trigonal AlInN$_{2}$ (P3m1), (11-20) surface, 9.9 Å film by PBEsol → CBM depth below vacuum 4.33 eV